Computed values

Calculations on the aqueous conversion of [Sb(OH)4]⁻ (seesaw, singlet) to [SbO(OH)2]⁻ (trigonal pyramidal, singlet) (liquid water as the balancing species) with LC-ωPBE-D3(BJ)/SMD//B3LYP-D4 with no outer waters (remark: not checked against measurements) yield a standard Gibbs energy change at 25 °C of 11.3 kJ/mol.
With ωB97M-V/SMD//B3LYP-D4 with no outer waters, we obtain for the aqueous conversion of [Hf(SO3)(OH)2(H2O)3] (pentagonal bipyramidal, singlet, ligand bound by 2 O) to [Hf(HSO3)(OH)3(H2O)2] (octahedral, singlet, ligand bound by 1 O, protonated at O) (balanced by liquid water; ligand, in any protonation state: sulfite) (remark: not checked against measurements) a standard Gibbs energy change at 25 °C of 0.2 kJ/mol.